{"compound": "amorphous InGaZnO4 of low density (4.75 g/cm³)", "system": "O atom (bonded to 3 In and 1 Zn at 2.04 to 2.31 Å), defect-free, quenched sample 7", "method": "r2SCAN with semicore states", "remark": "such values missed their lab check; a learned potential made the glass", "¹⁷O QCC (C_Q) [MHz]": 4.49}